compound  case  method  remark  ΔEB(Zn 1s, initial state) with respect to the pristine-film Zn average [eV]  Zn 1s binding energy shift without final-state effects, relative to the same atom in the absence of the defect [eV]
a-InGaZnO₄ obtained at a quenching rate of 270 K ps⁻¹  Zn atom (bonded to 4 O; 3.71 Å from the defect) at an O vacancy holding two H (charge 0; as two H on metals; the missing O was bonded to 3 Zn; nearest metals Zn at 1.6 Å, Zn at 2.1 Å, Zn at 2.3 Å, Zn at 3.1 Å and In at 3.7 Å)  r²SCAN  not checked against measurements; a learned potential made the glass; with the core hole its sign may differ  0.14  0.18